Calculated properties

## CdHg4Zn3S8 (space group R3m, rhombohedral)
PBEsol results
remark: without LO-TO splitting
highest optical phonon frequency at Γ: 330 1/cm

## Ca3Be2Cu2As4 (space group P-3m1, trigonal)
LDA results
theoretical band-gap energy: 0.00 eV

## Pd3Zn (space group Pm-3m, cubic), +0.75% equibiaxial strain in (001)
r2SCAN-L results
average DOS within approximately ±0.2 eV of the Fermi level: 1.067 states/eV per atom
mean Fermi velocity ⟨vF⟩: 3.454 10⁵ m/s
strain energy per atom: 0.035 meV/atom
average in-plane stress (tensile positive): 0.463 GPa

## Cu2SnSeTe2 (space group Cmc21)
PET-OMat-S (machine-learned potential) results
bulk modulus K: 48 GPa